BaSr2AlO (Pmmm), neutral Sr vacancy, 30-atom cell, from the pure elements / GGA-PBEsol / ΔEf: 1.17 eV
MgRuIrGe (F-43m) / WC / calculated band-gap energy: 0.00 eV
Mn₂MoB₄(100) surface (Immm), slab thickness = 4.5 Å / GGA-PBEsol / total magnetic moment per atom: 0.63 μB/atom
Zn₂MgF₆(101̄0) surface (P3̄1m), slab thickness = 13.3 Å / r²SCAN+D4 / electron affinity χ: 2.89 eV
RhPt8Al2 (C2/m), (001) surface, 5.9 Å film / TM / work function φ: 4.81 eV
Bi3Se4 (R-3m), Ga substituting for Bi (site 2 of 2), 1 in 12 / r²SCAN+D3(BJ) / lattice constant a: 4.232 angstrom / c-axis lattice parameter: 39.04 angstrom / average bond length at the dopant site (6 nearest neighbors): 3.014 angstrom / volume change per atom: -0.885 %
LiGeBiTe₃ (P3m1), V(Li)⁰, calculated in a cell of 24 atoms / r²SCAN / calculated largest eigenvalue gap in the neighborhood of the Fermi level: 1.109 eV / calculated HOMO-LUMO energy gap ΔEHL: 0.000 eV
Cd₂BaRb₂Se₃S (Cm) / r²SCAN / E_f: -1.35 eV per atom
Sn₂Rh(101) surface (I4/mcm), slab thickness = 8.5 Å / HSE06 (remark: doubtful) / electronic DOS in a window of about ±0.2 eV centered on the Fermi energy: 0.458 states/eV per atom
Sb4S2SeTe3 (P1), Cl substituting for Se, 1 in 4 / MACE-MPA-0+D3(BJ) (machine-learned potential) / ΔE_sub: -0.56 eV
Al₈CuRu₃ (Immm) / GGA-PBEsol / electronic DOS in a window of about ±0.4 eV centered on the Fermi energy: 0.254 states/eV per atom / Voigt–Reuss–Hill shear modulus: 81.18 GPa / modulus of elasticity (Hill average): 208.3 GPa / Poisson's ratio νH in the Hill approximation: 0.283 / polycrystalline longitudinal elastic wave velocity vl: 6.771 km s⁻¹ / transverse wave speed cT in a polycrystalline solid: 3.726 km s⁻¹
VNbTi₂O₈(100) surface (Imm2), slab thickness = 9.8 Å / GGA-PBEsol / total magnetic moment per atom: 0.16 μB/atom
SnSi2Ge3 (C2/m), (110) surface, 7.9 Å film, hydrogen-capped / r²SCAN / centre-to-centre vertical distance between the film's highest and lowest atoms other than hydrogen: 6.995 angstrom / shortest distance between non-H atoms: 2.335 angstrom
ZnAuZr₂(110) surface (P4/mmm), slab thickness = 8.7 Å / GGA-PBEsol / γ_surf: 1.65 J m⁻²
Al₃Cr₂ (P4₁32) / r²SCAN-L (remark: doubtful: it includes the strain energy of another functional's geometry) / E_f: -0.12 eV per atom; vs measured: Cr0.4Al0.6 (alloy): formation enthalpy -3.6 kcal/mol
zircon-type praseodymium chromate(V) / PBEsol+SOC / total magnetic moment per atom: 0.49 μB/atom
InCa₂(010) surface (Pnma), slab thickness = 5.3 Å / GGA-PBEsol / ⟨dNN⟩: 3.231 angstrom / z_max − z_min of the slab's atomic positions: 3.582 angstrom / minimum nearest-neighbour distance: 3.196 angstrom
ZnSc₂(100) surface (I4/mmm), slab thickness = 4.9 Å / HSE06 / work function φ: 3.53 eV
silver tetrabromomercurate (Ag₂HgBr₄) (I4̄2m), Cl(Br), on 1 of 20 sublattice sites / DD-RSH-CAM / calculated largest eigenvalue gap in the neighborhood of the Fermi level: 3.890 eV / calculated HOMO-LUMO energy gap ΔEHL: 3.890 eV
Co₃SnGe₂ (P6/mmm) / GGA-PBEsol / electronic DOS in a window of about ±0.4 eV centered on the Fermi energy: 0.545 states/eV per atom
Zr2RhAu6 (C2/m), (001) surface, 18.7 Å film / vdW-DF2 (remark: doubtful: it includes the strain energy of another functional's geometry) / γ_surf: 1.06 J m⁻²
Mo₅Ti₂Ta (P4₂/mmc) / rev-vdW-DF2 / electronic DOS in a window of about ±0.4 eV centered on the Fermi energy: 1.019 states/eV per atom
Ga₂₂Li₂Ge₃ (P1), two solute atoms near each other / GGA-PBEsol / d_min(Li–Li): 2.938 angstrom
Y4N3 (R-3m), (11-20) surface, 6.9 Å film / r²SCAN / γ_surf: 1.77 J m⁻²